Task: estimate the r²SCAN+rVV10 result for a (001) slab of CoIr2 (C2/m) (slab thickness = 12.0 Å).
Answer: average DOS within approximately ±0.2 eV of the Fermi level 1.054 states/eV per atom, spin polarisation of the electronic states near the Fermi level -6.59 % and highest spin moment of any atom 2.113 Bohr magnetons